Computed values

Within PET-OMAD-S+D3(BJ) (machine-learned potential), a sheet of HfSnS4 in C2/c (2 layers) is found to have a cleavage energy E_cl of 0.57 J m-2.
Ga incorporated on the Hg sublattice (Ga_Hg) in Hg2ZnS3 in C2 (12.5% Ga) was studied in r2SCAN50 (remark: doubtful: the run may have ended in a false, metastable or unconverged electronic or spin state), where its calculated widest band gap in the vicinity of the Fermi level equals 1.748 eV, its calculated occupied-unoccupied gap equals 0.000 eV, its total spin magnetic moment of the cell equals 0.500 μ_B and its largest local spin magnetic moment μ_spin equals 0.151 μ_B.
The neutral Ti vacancy (V_Ti) (3-fold site) in Ti7As2S2 in Imm2 (33-atom cell, from the pure elements) was studied in PET-OMAD-S (machine-learned potential), where its energy of formation equals 2.36 eV.
Within LAK, the (110) surface of MgLa2O4 in Cmce (7.5 Å film) is found to have a conduction band minimum below the vacuum level of 1.42 eV.
Within PBEsol+D3(BJ), Ga2Al2N3As in P1 is found to have an electronic DOS in a window of about ±0.4 eV centered on the Fermi energy of 0.053 states/eV per atom.
Within r2SCAN, Ba5P3 in P63/mcm is found to have a heat of formation of -1.14 eV/atom.
Within HISS, Ba2CaPd3O6 in Fmmm is found to have a calculated widest band gap in the vicinity of the Fermi level of 3.698 eV and a calculated occupied-unoccupied gap of 3.698 eV.
LiAlSi2O6 in C2/c was studied in HSE06, where its calculated band-gap energy equals 7.53 eV.
Within LDA, the (100) surface of Ag4Al7 in C2/m (9.1 Å film) (remark: doubtful: it includes the strain energy of another functional's geometry) is found to have a surface energy of 1.08 J m-2.
Mg6PtGa2(10-10) in P-62m (13.4 Å film) was studied in PBEsol, where its calculated band-gap energy equals 0.00 eV.
Ti incorporated on the Zr sublattice (Ti_Zr) (next to 3 N) in Zr3CN in R3m (1 in 21) was studied in HSE06 (remark: doubtful: it includes the strain energy of another functional's geometry), where its energy of substitution equals -0.02 eV.
Within PET-OMAD-S (machine-learned potential), S incorporated on the P sublattice (S_P) (3-fold site) in RhNiP in P31m (1 in 9) is found to have an energy of substitution of 1.05 eV.